crystal & case & theory & remark & mean d(M–OH) for surface OH bonded to 3 cations [Å] & average Bader charge of surface OH bonded to 3 cations [e] & mean d(M–OH) for surface OH bonded to 4 cations [Å] & average Bader charge of surface OH bonded to 4 cations [e] & mean surface M–(μ_1-H2O) distance [Å] & average Bader charge of surface H2O bonded to 1 cation [e] \\
\hline
free-standing 6-cation-layer film of hexagonal P-3m1 La2O3 with (10-11) faces & indexed on a 3.9 × 3.9 × 6.1 Å cell, 2×1 cell, with 5 H2O taken up on each face per 55 Å² cell & r2SCAN+rVV10 & not checked against measurements & 2.51 & -0.75 & 2.67 & -0.78 & 2.86 & -0.05 \\